Computed values

beta-trisilicon tetranitride in P6₃/m, O atom occupying a N lattice site (O_N), charge -2, spin 1/2, on the N site with 3 Si at a mean 1.74 Å, about C1 symmetry, nucleus: N with 3 Si at 1.73 to 1.78 Å, 1.78 Å from the atom with the most spin | r2SCAN on HSE06 geometries (remark: this charge is never the stable one; in a test radical the isotropic part was over 25% off the all-electron value) | ¹⁴N Fermi contact hyperfine constant: 44.0 MHz | dipolar hyperfine coupling T of ¹⁴N (A∥ = A_iso + 2T): 2.07 MHz
wurtzite AlN in P63mc, C on N's site, charge 0, spin 1/2, about Cs symmetry, nucleus: N with 4 Al at 1.89 to 1.92 Å, 3.08 Å from the atom with the most spin | r2SCAN on HSE06 geometries (remark: in a test radical the isotropic part was over 25% off the all-electron value) | ¹⁴N Fermi contact hyperfine constant: 8.94 MHz | dipolar hyperfine coupling T of ¹⁴N (A∥ = A_iso + 2T): 3.52 MHz
wurtzite gallium mononitride in P6₃mc, defect pair of a vacant Ga site and an Al atom occupying a Ga lattice site (Va_Ga–Al_Ga), charge -1, spin 1, about C1 symmetry, nucleus: N with 3 Ga at 1.86 to 1.87 Å, 3.47 Å from the atom with the most spin | DD-PBE0 on HSE06 geometries | ¹⁴N Fermi contact hyperfine constant: 4.56 MHz | dipolar hyperfine coupling T of ¹⁴N (A∥ = A_iso + 2T): 2.29 MHz | ¹⁴N nuclear quadrupole coupling constant: -1.61 MHz | spin density integrated over the atom's Voronoi cell: 0.093 electrons
Si2N2O in Cmc21, vacancy of O next to a vacancy of O, charge -1, spin 1/2, about Cs symmetry, nucleus: N with 3 Si at 1.72 to 1.76 Å, 1.76 Å from the atom with the most spin, mean of 2 alike | HSE06 | ¹⁴N Fermi contact hyperfine constant: 13.9 MHz | dipolar hyperfine coupling T of ¹⁴N (A∥ = A_iso + 2T): 0.83 MHz | ¹⁴N nuclear quadrupole coupling constant: -2.18 MHz | quadrupolar asymmetry parameter ηQ: 0.31 | spin density integrated over the atom's Voronoi cell: 0.028 electrons | s-projected spin magnetization within the atom's PAW sphere: 0.004 electrons